Y₂ZrIr₂ (#71) | r²SCAN | Y 4d partial density of states at the Fermi level per eV per Y atom 0.60 | Zr 4d partial density of states at the Fermi level per eV per Zr atom 1.19 | Ir 5d partial density of states at the Fermi level per eV per Ir atom 0.28
SrZrSb₂ (#166) | r²SCAN+rVV10 | Sr 4d partial density of states at the Fermi level per eV per Sr atom 0.13 | Zr 4d partial density of states at the Fermi level per eV per Zr atom 0.33 | Sb 5s partial density of states at the Fermi level per eV per Sb atom 0.002 | Sb 5p partial density of states at the Fermi level per eV per Sb atom 0.13